Simulation summary

* ordered ZnS0.6Se0.2Te0.2 [Imm2, #44]: PET-MAD-S 1.6+D3(BJ) (machine-learned potential) E_f -0.88 eV atom⁻¹
* rock-salt CsCl [Fm-3m], (110) surface, 7.3 Å film: PBEsol IP 5.36 eV; vs observed: CsCl (Pm-3m): ionisation energy = 7.71 eV (photoelectric threshold)
* CdMgPCl [I212121, #24]: PBE lattice parameter a 6.012 Å, b lattice parameter 6.348 Å, lattice parameter c 11.82 Å
* Ge3Si [P3m1]: PET-OMAD-S (machine-learned potential) average volume per atom 22.0 Å³ per atom